formula & case & theory & remark & result \\
\hline
bare TiN(100) & one impact of a neutral 35 eV Ar atom, incident along the normal, aimed at a point 0.1 Å from the highest atom, which is N, on a line that passes 0.10 Å from N at the top and 0.10 Å from Ti 2.2 Å below the top, slab at 0 K, depths below the host's highest atom, negative above it & r2SCAN molecular dynamics & one trajectory, not a mean & kinetic energy of the impinging particle at a simulation time of 1 fs 35.03 eV; kinetic energy of the impinging particle at a simulation time of 6 fs 34.86 eV; kinetic energy of the impinging particle at a simulation time of 11 fs 33.68 eV; kinetic energy of the impinging particle at a simulation time of 16.3 fs 27.34 eV; kinetic energy of the impinging particle at a simulation time of 22.6 fs 14.53 eV; kinetic energy of the impinging particle at a simulation time of 25.4 fs 9.80 eV \\
Si0.5Ge0.5(100)-(2×1), with one Cl on each dimer atom & one impact of a neutral 50 eV Ar atom, incident at 55° from the normal, on a line that passes 1.64 Å from Cl 2.0 Å above the top and 1.44 Å from Cl 1.9 Å above the top, slab at 0 K, depths below the host's highest atom, negative above it & r2SCAN molecular dynamics & one trajectory, not a mean & kinetic energy of the impinging particle at a simulation time of 106.4 fs 22.67 eV \\
(100) face of MgO with no adsorbed species & one impact of a neutral 15 eV Ar atom, incident along the normal, aimed at a point 0.1 Å from the highest Mg atom, on a line that passes 0.10 Å from Mg at the top and 0.09 Å from O 2.1 Å below the top, slab at 0 K, depths below the host's highest atom, negative above it & r2SCAN molecular dynamics & the total energy wasn't well conserved; one trajectory, not a mean & kinetic energy of the impinging particle at a simulation time of 97 fs 2.97 eV; kinetic energy of the impinging particle at a simulation time of 115 fs 3.41 eV; kinetic energy of the impinging particle at a simulation time of 130 fs 3.41 eV; kinetic energy of the impinging particle at a simulation time of 145 fs 3.36 eV \\
clean β-Si3N4 (0001) surface after reconstruction & one impact of a neutral 5 eV H atom, perpendicular impact aimed 0.1 Å from the highest Si atom, trajectory 0.10 Å from an Si lying 0.6 Å below the top and 1.66 Å from an N at the top, slab temperature 0 K, depth increasing into the slab from zero at the host's highest atom, negative above it & r2SCAN molecular dynamics & one trajectory, not a mean & kinetic energy of the impinging particle at a simulation time of 0.3 fs 5.05 eV; kinetic energy of the impinging particle at a simulation time of 2.3 fs 5.10 eV; kinetic energy of the impinging particle at a simulation time of 4.3 fs 5.18 eV; kinetic energy of the impinging particle at a simulation time of 6.4 fs 3.09 eV; kinetic energy of the impinging particle at a simulation time of 7.6 fs 0.08 eV; kinetic energy of the impinging particle at a simulation time of 10.1 fs 4.51 eV \\